Calculations on K2UOS3 [Pnma] with r2SCAN yield a G of 12 GPa and a tensile modulus of 31 GPa.
With r2SCAN+rVV10, we obtain for Zn3WN4 [Pmn21] a total magnetic moment per atom of 0.00 Bohr magnetons per atom.
Calculations on the Mg interstitial (Mg_i) in Sr3W2O9 [C2/c] with r2SCAN, against HSE06's band edges yield a depth of the deepest CTL from the closest band edge of 0.78 eV.
Calculations on CaSbS2Br [C2/m] with r2SCAN+rVV10 yield a G of 20 GPa and a tensile modulus of 49 GPa.
With r2SCAN+rVV10, we obtain for ordered LiSn0.5Si0.5S2 [I-42m] a volumetric mass density of 3.06 g cm⁻³, a ΔE vs. competing phases of 25 meV per atom and a cohesive energy Ec of 3.99 eV atom⁻¹.
Calculations on AgCdInS3 [I-42d] with a search for surface states (r2SCAN+rVV10) (remark: may differ on a face or cut of like energy) yield a theoretical portion of the bandgap spanned by surface states of 0.00 eV, a theoretical in-gap extent of occupied surface states above the bulk VBM of 0.00 eV and a theoretical band gap narrowing due to unoccupied surface states of 0.00 eV.
Calculations on PbTi3O7 [P21/m] with HSE06 yield a theoretical lowest direct bandgap of 3.67 eV.
With r2SCAN+rVV10, we obtain for GdHBrF [R-3m] a maximum local magnetic moment of 6.85 μB, a saturation magnetisation μ_0M_s of 0.00 T and an energy change from FM to the most stable non-FM ordering of -3 meV per magnetic atom.